Computed values

When the recoil ejection of HfBr2 from the surface of reconstructed bare monoclinic HfO₂(001) with 2.8 nm⁻² of O sites then each taken by 2 Br (kick along the outward normal to the group HfBr2 as a whole with ligands that it shared with its neighbours, which has 3 Hf-O and 2 Br-Hf bonds to the surface and whose Hf lies 2.47 Å below the highest atom, 1.06 nm² cell at 0 K, one trajectory after a recoil of 11.77 eV, the departing fragment being the kicked atoms with any ligands that hung on them, less any that have broken away) is calculated with r²SCAN molecular dynamics (remark: may be off, as the trajectory didn't conserve energy well), the rise of the departing fragment at a time of 20.04 fs is 0.51 Å, the rise of the departing fragment at a time of 44.04 fs is 1.04 Å, the rise of the departing fragment at a time of 71.04 fs is 1.53 Å, the rise of the departing fragment at a time of 104.04 fs is 2.02 Å, the rise of the departing fragment at a time of 146.04 fs is 2.52 Å and the rise of the departing fragment at a time of 203.04 fs is 3.01 Å.
We ran r²SCAN on Pca2₁ Hf₀.₅Zr₀.₅O₂ ((011) film at -2% biaxial strain, one quasi-random Hf16Zr16O64 cell, uniform polarization reversal with oxygen crossing the cation planes, through Pbcm) (remark: the same calculation in r2SCAN+rVV10 missed its lab check; real films switch at far lower fields) and found that its intrinsic coercive field from the maximum slope of the switching path, forward is 19.6 MV/cm and its ideal coercive field from the steepest point of the switching energy profile, backward is 19.1 MV/cm.
We ran HSE on the point defect Ta_Al in w-AlN (charge +1, spin 1/2, about Cs symmetry, nucleus: Al with 4 N at 1.86 to 1.93 Å, 2.99 Å from the atom with the most spin, mean of 2 alike) (remark: the isotropic part lacks core polarization) and found that its isotropic component of the aluminum-27 hyperfine interaction is 7.40 MHz and its ²⁷Al anisotropic hyperfine constant b (A∥ = a + 2b) is 0.47 MHz.
We ran B2GP-PLYP-D3(BJ)//ωB97X-D3(BJ) on dissociative ionization of gaseous Mn(NH₂)(CO)₃ by electron impact to give Mn(NH₂)(CO)₂ + CO⁺ + 2 e⁻ (remark: not checked against measurements; a ground state's spin is unsure; spin-contaminated) and found that its thermodynamic threshold energy at 0 K is 16.29 eV.
When a single Mg adatom on uncoated TaC(100) (unreacted with the surface) is calculated with GGA-PBEsol (remark: the same calculation in r2SCAN+rVV10 missed its lab check), the binding energy relative to the free atom (positive = bound) is 1.21 eV.
When interstitial hydrogen in amorphous indium aluminum zinc oxide (In:Al:Zn = 3:1:2) (mean over sites) is calculated with HISS (remark: a learned potential made the glass; not checked against measurements; in r2SCAN it would probably ionise first at some sites), the lowest barrier for a single H hop between metal atoms, charge state -1 is 0.80 eV.
When the bilayer of one H-MoTe₂ layer on one polar α-In₂Se₃-type Ga₂Te₃ layer (2×2 on √3×√3 cells, rotated by 30°, the polar layer strained to fit, the polar layer's dipole away from H-MoTe2, which lies on its sixfold side) is calculated with rev-vdW-DF2 with spin-orbit coupling (remark: not checked against measurements; rough, as the gap is nearly or fully closed), the valence band offset (H-MoTe2's edge minus the polar layer's) is -0.079 eV, the valence band edge of H-MoTe2 relative to the vacuum below the polar layer is -4.402 eV, the conduction band offset (H-MoTe2's edge minus the polar layer's) is 0.990 eV and the conduction band edge of H-MoTe2 relative to the vacuum below the polar layer is -3.371 eV.
When W_In-V_In in GaInO₄Zn (P2/m) (Ga and Zn ordered in rows, charge -1, spin 1/2, on the In site with 6 O at a mean 2.19 Å and the In site with 6 O at a mean 2.19 Å, about C1 symmetry, nucleus: Ga with 5 O at 1.87 to 2.17 Å, 3.57 Å from the atom with the most spin) is calculated with HSE (remark: sensitive to the k-mesh), the e²qQ/h for ⁶⁹Ga is 15.4 MHz, the asymmetry parameter η is 0.37, the N↑ − N↓ in the atom's Voronoi cell is 0.005 electrons, the s-projected spin magnetization within the atom's PAW sphere is 0.003 electrons, the p-orbital spin population in the atom's PAW sphere is 0.003 electrons and the d-orbital spin population in the atom's PAW sphere is 0.001 electrons.